## 4H-SiC in P63mc, carbon-on-silicon antisite neighboring chlorine replacing carbon (C_Si–Cl_C), hexagonal (h) C site and quasicubic (k) Si site, spin moment 1 μB (q = +2) and 0 μB (q = +1), metastable at q = +2
DD-r2SCAN + one-dimensional multiphonon theory with HSE06 coupling results
remark: such values missed their lab check badly, and real capture can be far faster
direct MPE hole capture cross section at 300 K (initial charge +1): 5e-23 cm²

## cubic Y2O3 in Ia-3, bismuth replacing yttrium (Bi_Y), 6-fold O-coordinated Y site, mean distance 2.28 Å, total magnetic moment 1 μB for q = -1 and 0 μB for q = -2, metastable configuration for q = -1
DD-r2SCAN + one-dimensional multiphonon theory with HSE06 coupling results
remark: one charge is never the lowest (negative U); other routes probably dominate; such values missed their lab check badly, and real capture can be far faster
direct MPE electron capture cross section at 300 K (initial charge -1): 3.1e-18 cm²